| Formula | System | Functional | Result |
|---|---|---|---|
| single platinum solute atom on a substitutional site 4.4 Å below the (110) surface of molybdenum | - | rev-vdW-DF2 | height of Pt above the clean surface's top atoms -4.39 Å; displacement of Pt from the lattice site 0.02 Å; distance from Pt to the nearest Mo 2.77 Å; Bader charge of Pt -1.21 e; largest displacement of a host atom 0.06 Å |
| Pt-substituted IrSi(011) (Si-terminated, one Si → Pt, site depth 2.7 Å) | axis convention b < a < c | rev-vdW-DF2 | height of Pt above the clean surface's top atoms -2.37 Å; displacement of Pt from the lattice site 0.29 Å; distance from Pt to the nearest Si 2.53 Å; distance from Pt to the nearest Ir 2.62 Å; Bader charge of Pt -0.40 e; largest displacement of a host atom 0.59 Å |